Simulation summary

Task: estimate the r²SCAN result for Ru (space group P6_3/mmc) (in biaxial tension in (10-10), equal strains in the plane, free along its normal).
Answer: biaxial modulus in the linear elastic regime 708 GPa

Task: estimate the r²SCAN result for LiNbO3 (space group R3c) (LiNbO3-type structure, in biaxial tension in (0001), equal strains in the plane, free along its normal).
Answer: biaxial modulus in the linear elastic regime 230 GPa

Q: What does r²SCAN give for molybdenum silicide (MoSi2) (space group I4/mmm) (C11b structure, in biaxial tension in (001), equal strains in the plane, free along its normal)?
A: The biaxial modulus in the linear elastic regime is 501 GPa.